crystal & space group & method & remark & ΔH$_f$ [eV/atom] \\
\hline
Ba2Zn4AlGaGe2 & Amm2 & r²SCAN+rVV10 & - & -0.4 \\
trigonal Cd$_2$Al$_2$Se$_3$Te$_2$ & P$\bar{3}$m1 & rVV10 & - & -0.5 \\
rhombohedral ordered Sn$_{0.25}$Ge$_{0.625}$Si$_{0.125}$ & R3m & PET-MAD-S 1.6 (machine-learned potential) & - & 0.1 \\
MgZnO2 & Pmmn & MS-B86bl & doubtful: it includes the strain energy of another functional's geometry & -1.9 \\
tetragonal Ba$_3$Sc$_2$Cu$_2$O$_5$S$_2$ & I4/mmm & r²SCAN+D3(BJ)-ATM & - & -2.7 \\
tetragonal AgCuCdGeSe$_4$ & I$\bar{4}$ & PBEsol & - & -0.3 \\
Hf2ZrSeS5 & Cm & r²SCAN & - & -1.7 \\
monoclinic BaSr$_2$CaTe$_4$ & P2/m & MACE-MPA-0 (machine-learned potential) & - & -1.7 \\
rhombohedral In$_2$Ga$_3$P$_3$Bi$_2$ & R3m & optB86b-vdW & doubtful: it includes the strain energy of another functional's geometry & -0.1 \\
hexagonal NaZnAs & P6$_3$/mmc & mBEEF & - & -0.5 \\
tetragonal NaInSiO$_4$ & I$\bar{4}$ & LDA & doubtful: it includes the strain energy of another functional's geometry & -2.3 \\
orthorhombic Rb$_2$CdO$_2$ & Ibam & BEEF-vdW & - & -1.1 \\
K2Li4BiAs & Pmm2 & r²SCAN & - & -0.7 \\
Ta2SiP & P4mm & PBEsol & - & -0.6 \\
Rb3WS4 & I-43m & PET-MAD-S 1.6 (machine-learned potential) & - & -1.2 \\
monoclinic ScYTl$_2$Te$_3$S & Pm & PET-MAD-S 1.6 (machine-learned potential) & - & -1.3 \\
tetragonal ZrNbRu$_2$ & P4/mmm & optB88-vdW & - & -0.4 \\
Mg3CdCu2 & P4/mmm & PBEsol & - & -0.1 \\
monoclinic Sn$_7$C & Pm & PBEsol & - & 0.4 \\
monoclinic In$_3$Ga$_2$P$_4$Sb & Cm & PBEsol+D3(BJ) & doubtful: it includes the strain energy of another functional's geometry & -0.2 \\
monoclinic NbCdBr$_4$ & C2/m & LAK & doubtful: it includes the strain energy of another functional's geometry & -1.0 \\
tetragonal AuAg$_4$ & I4/m & r²SCAN & - & 0.0 \\
HfZrVN3 & P63mc & optB88-vdW & doubtful: it includes the strain energy of another functional's geometry & -1.6 \\
orthorhombic ordered Zr$_{0.5}$Ti$_{0.5}$Si$_2$ & Amm2 & TM & - & -0.8 \\